Simulation summary

* W5Mo2 in Fmmm: EAM (force field) bulk elastic modulus 300 GPa
* Ag₂Li₃F₅ in I4/mmm, no. 139, P = 6 GPa: DFT (PBE) theoretical band gap 0.00 eV
* HgCuAs in P4/nmm, at 1.5 GPa: DFT (PBEsol) V/N 17.3 Å³ per atom
* Si₂GeO₆ in C222, no. 21, P = 10 GPa: rigid-ion Morse (force field) V/N 13.9 Å³ per atom